First-principles data

VMoSb4 (space group Cm), As substituting for Sb (next to 2 Mo, 3 Sb and 1 V), 1 in 24 by N12 → substitution energy -0.35 eV
ordered Hf1.5Zr1.5CP (space group #8) by r²SCAN-L → computed band gap 0.00 eV
ordered Cd0.875Hg0.125S0.875Se0.125 (space group #160) by r²SCAN → computed widest gap near the Fermi level 0.610 eV, computed gap between filled and empty levels 0.610 eV
ordered CdS0.8Se0.2 (space group #82), (100)-oriented surface, 13.9 Å thick film by GGA-PBEsol → surface energy 0.76 J/m²
Ca2MnN3 (space group P-1), (001) surface, 11.5 Å film by HSE (remark: doubtful) → computed band gap 0.87 eV
bismuth tantalate (BiTaO4) (space group #30), point defect Bi_Ta⁰, pure-element reservoirs, 24-atom supercell by r²SCAN → formation energy 7.87 eV
Ti3Ni (space group #63), (001)-oriented surface, 6.1 Å thick film by GGA-PBEsol → work function 4.16 eV
Ag5Sn (space group #12) by PET-OMat-S (machine-learned potential) → formation energy -0.02 eV per atom